Al4La2Pd3Pt (P-4m2), Si_Al center (site 2 of 3), 1 in 16 by DFT-HSE06 (remark: doubtful: it includes the strain energy of another functional's geometry) => ΔE_sub -0.1 eV
Zr3N4 (R-3m), O substituting for N (3-fold site), 1 in 28 by DFT-PBEsol => ΔE_sub -1.9 eV
GeHf4Si (P4/mcc), Ti_Hf center, 1 in 16 by DFT-HSE06 => ΔE_sub 0.3 eV
As2HfMn (P-3m1), P_As center (next to 3 Hf and 3 Mn), 1 in 16 by DFT-PBEsol => ΔE_sub -0.4 eV